transition-state theory on HSE06-D3(BJ)//r²SCAN+rVV10 predicts that the reaction H2O(g) → OH* + H* (dissociative adsorption) at the two atoms of one dimer (bare Si and bare Si) on bare Si(001)-2×1 surface (2.36 nm² simulation cell) (remark: r2SCAN+rVV10 missed its lab check on barriers) has a lg(r/s⁻¹) per free surface site, gas → TS, 1 Torr, 600 °C of 4.9, a lg(r/s⁻¹) per free surface site, gas → TS, 1 Torr, 800 °C of 4.4, a lg(r/s⁻¹) per free surface site, gas → TS, 1 Torr, 1000 °C of 4.2, a log10 of the rate constant in s⁻¹ from the adsorbed state at 400 °C of 10.2, a log10 of the rate constant in s⁻¹ from the adsorbed state at 600 °C of 10.7 and a log10 of the rate constant in s⁻¹ from the adsorbed state at 800 °C of 11.1.
transition-state theory on RPBE//r²SCAN+rVV10 gives the reaction O-AlEt2* + NH3 → O-AlEt(NH2)* + C2H6 (co-reactant's ligand exchange; following O-H* + AlEt3 → O-AlEt2* + C2H6; the grafted Al is bonded to one O and one OH of the surface) on α-cristobalite SiO2(101) with 4.9 single silanols per nm² (1.63 nm² cell) (remark: r2SCAN+rVV10 missed its lab check on barriers) a lg(r/s⁻¹) per free surface site, gas → TS, 1 Torr, 200 °C of 0.4, a lg(r/s⁻¹) per free surface site, gas → TS, 1 Torr, 300 °C of 0.7, a lg(r/s⁻¹) per free surface site, gas → TS, 1 Torr, 400 °C of 1.0, a log10 of the rate constant in s⁻¹ from the adsorbed state at 100 °C of 0.8, a log10 of the rate constant in s⁻¹ from the adsorbed state at 200 °C of 3.3 and a log10 of the rate constant in s⁻¹ from the adsorbed state at 300 °C of 4.9.